DFT results

free-standing rock-salt (Fm-3m) MgO(110) slab with 10 cation layers, (2×2) cell, NH-for-O substitution at a coverage of 2 per 50 Å² on each side
functional: r2SCAN+rVV10
remark: the same calculation in HSE06 missed its lab check; sensitive to the arrangement of H; the k-mesh can miss a band edge
ionisation energy (from the bulk band edge, face with the higher vacuum level): 6.09 eV
ionisation energy (from the bulk band edge, face with the lower vacuum level): 5.87 eV

unsupported 6-cation-layer (010) slab cleaved from ferroelectric o-ZrO2 (Pca21), polarization axis c, -3% applied biaxial strain, adsorbate-free
functional: HSE06 on r2SCAN+rVV10 geometries
remark: this method missed its lab check; the k-mesh can miss a band edge
ionisation energy (from the bulk band edge, face with the higher vacuum level): 8.75 eV
ionisation energy (from the bulk band edge, face with the lower vacuum level): 8.71 eV

unsupported 8-cation-layer (110) slab cleaved from ferroelectric o-Hf0.5Zr0.5O2 (Pca21), polar axis along c, alternating Hf and Zr planes, 5 H2O adsorbed per 37 Å² surface cell on each side
functional: r2SCAN+rVV10
remark: not checked against measurements; some molecules are loosely bound and turn easily; sensitive to the arrangement of H; the k-mesh can miss a band edge
ionisation energy (mean of both faces): 5.81 eV
electron affinity (mean of both faces): 1.09 eV
calculated band gap (counting any surface states): 4.72 eV

vacuum-separated HfO2 (110) slab containing 8 cation planes and constructed from the tetragonal structure (space group P42/nmc), indexed with a = 3.6 Å, b = 3.6 Å, c = 5.2 Å, no adsorbates
functional: HSE06 on r2SCAN+rVV10 geometries
remark: not checked against measurements; it may have no barrier to the lower form; only metastable; the k-mesh can miss a band edge
ionisation energy (mean of both faces): 8.25 eV
electron affinity (mean of both faces): 2.99 eV
calculated band gap (counting any surface states): 5.27 eV